crystal & symmetry & case & theory & result & expt. \\
\hline
In$_{2}$MgSe$_{4}$ & P$\bar{4}$2m, #111 & - & HSE06 & computed band gap 2.06 eV & - \\
Al$_{4}$O$_{8}$Si & C2/m, #12 & biaxially strained by -3.6% in the (001) plane, cell otherwise fixed & HSE06 & computed smallest direct gap 7.509 eV; energy relative to the unstrained cell 40.92 meV/atom; mean in-plane stress, positive in tension -19.34 GPa & unstrained Al4O8Si (mullite, Pbam): band gap 7.7 eV (single crystal, 2:1-mullite) \\
Ag2Ga2STe3 & Pm & P1 order with 50% unlike pairs & LDA & density of states within about 0.4 eV of the Fermi level 0.269 states/eV per atom & - \\
Pd$_{6}$S & R$\bar{3}$m, #166 & - & GFN1-xTB (tight binding) & lowest optical phonon at the zone centre (negative if imaginary) 39.18 cm⁻¹ & - \\
Mg$_{5}$SSe$_{5}$Zn & R3, #146 & - & B3LYP & computed smallest direct gap 3.921 eV & - \\
S & P3$_{2}$21, #154 & pressure: 1.5 GPa & PBEsol+D3(BJ) & hole mass (harmonic mean over directions) 1.435 m_e & - \\
C$_{14}$H$_{8}$O$_{2}$ & P2$_{1}$/c, #14 & pressure: 1 GPa & HSE06+D3 & lattice constant a 7.667 Å; lattice constant b 3.791 Å; lattice constant c 15.46 Å; density 1.575 g/cm³; mean distance to the nearest neighbour 1.156 Å; shortest distance from O to its first shell of neighbours 1.224 Å & - \\
SeTeZr & P2/m, #10 & - & r2SCAN+D3(BJ) & volume 28.4 Å³/atom & - \\